DFT results

According to DFT-r2SCAN, In4Sn3O12 in P1 (remark: signs depend on the cell's orientation) has an e31 coefficient of -0.12 C m⁻², an e32 coefficient of 0.02 C m⁻², an e33 coefficient of -0.28 C m⁻², an e34 coefficient of 0.14 C m⁻², an e35 coefficient of 0.21 C m⁻² and an e36 coefficient of 0.07 C m⁻².
According to DFT-r2SCAN, Zr3O3N2 in Cm (remark: signs depend on the cell's orientation) has an e31 coefficient of 0.03 C m⁻², an e32 coefficient of 0.11 C m⁻², an e33 coefficient of 0.28 C m⁻² and an e35 coefficient of -0.01 C m⁻².
At the DFT-r2SCAN level, Na2GeO3 in Cmc21 (remark: signs depend on the cell's orientation) shows an e15 coefficient of 0.11 C m⁻², an e24 coefficient of 0.12 C m⁻², an e31 coefficient of 0.19 C m⁻², an e32 coefficient of 0.24 C m⁻² and an e33 coefficient of -0.92 C m⁻².
At the DFT-r2SCAN level, Cu2MgGeSe4 in I-42m (remark: signs depend on the cell's orientation) shows an e14 coefficient of -0.07 C m⁻² and an e36 coefficient of -0.07 C m⁻².
According to DFT-r2SCAN, half-Heusler TiNiSn (remark: signs depend on the cell's orientation) has an e14 coefficient of -0.76 C m⁻².
According to r2SCAN and HSE06, Gd4Zr3O12 in P1 (remark: signs depend on the cell's orientation) has an e31 coefficient of 0.03 C m⁻², an e32 coefficient of -0.41 C m⁻², an e33 coefficient of -0.54 C m⁻², an e34 coefficient of 0.23 C m⁻², an e35 coefficient of 0.02 C m⁻² and an e36 coefficient of 0.00 C m⁻².
At the r2SCAN+rVV10 and r2SCAN level, Y2Ag2Te3S in Cm (remark: signs depend on the cell's orientation) shows an e31 coefficient of 0.28 C m⁻², an e32 coefficient of -0.44 C m⁻², an e33 coefficient of -0.11 C m⁻² and an e35 coefficient of -0.07 C m⁻².
At the DFT-r2SCAN level, CsGa3 in I-4m2 (remark: signs depend on the cell's orientation) shows an e15 coefficient of 0.21 C m⁻² and an e31 coefficient of 0.00 C m⁻².
At the r2SCAN+U and PBEsol+U level, CaFeTeO6 in P312 (remark: signs depend on the cell's orientation) shows an e14 coefficient of 0.00 C m⁻² and an e22 coefficient of -0.50 C m⁻².
According to r2SCAN and PBEsol+U, La6MnGe2S14 in P3 (remark: signs depend on the cell's orientation) has an e11 coefficient of 0.02 C m⁻², an e14 coefficient of -0.02 C m⁻², an e15 coefficient of -0.20 C m⁻², an e22 coefficient of -0.01 C m⁻², an e31 coefficient of -0.44 C m⁻² and an e33 coefficient of 0.60 C m⁻².
At the DFT-r2SCAN level, BaAlSi4O3N5 in Cmc21 (remark: signs depend on the cell's orientation) shows an e15 coefficient of -0.81 C m⁻², an e24 coefficient of 0.11 C m⁻², an e31 coefficient of -0.14 C m⁻², an e32 coefficient of 0.00 C m⁻² and an e33 coefficient of 0.08 C m⁻².
At the r2SCAN+rVV10 and r2SCAN level, ZnInGaTeSe3 in P1 (remark: signs depend on the cell's orientation) shows an e21 coefficient of 0.03 C m⁻², an e22 coefficient of 0.03 C m⁻², an e23 coefficient of 0.02 C m⁻², an e24 coefficient of -0.08 C m⁻², an e25 coefficient of -0.13 C m⁻² and an e26 coefficient of 0.02 C m⁻².
At the DFT-r2SCAN level, BaSr3Zr4O12 in Pm (remark: signs depend on the cell's orientation) shows an e31 coefficient of -0.29 C m⁻², an e32 coefficient of -0.01 C m⁻², an e33 coefficient of 0.32 C m⁻² and an e35 coefficient of -0.04 C m⁻².
At the DFT-r2SCAN level, HfTi2Ni4Sb4 in I-42m (remark: signs depend on the cell's orientation) shows an e14 coefficient of -0.26 C m⁻² and an e36 coefficient of -0.23 C m⁻².
At the r2SCAN+U and HSE06 level, V5W3O20 in P1 (remark: signs depend on the cell's orientation) shows an e21 coefficient of 0.18 C m⁻², an e22 coefficient of -0.84 C m⁻², an e23 coefficient of -0.68 C m⁻², an e24 coefficient of 0.33 C m⁻², an e25 coefficient of 0.01 C m⁻² and an e26 coefficient of -0.20 C m⁻².
According to r2SCAN+rVV10 and r2SCAN, 4H-SnSe2 (remark: signs depend on the cell's orientation) has an e15 coefficient of 0.09 C m⁻², an e31 coefficient of -0.01 C m⁻² and an e33 coefficient of 0.04 C m⁻².